With rev-vdW-DF2, we obtain for the reaction Rh(PF3)2* → Rh(PF3)* + PF3* on Si-terminated MnP-type RhSi(011) (axes b < a < c) a Rh-P distance in the transition state (breaking bond) of 3.66 Å, a magnitude of the transition state's imaginary frequency (rigid slab) of 67 cm-1, a net Bader charge on the adsorbate in the transition state of -0.58 e and a zero-point correction to the forward barrier of -0.04 eV.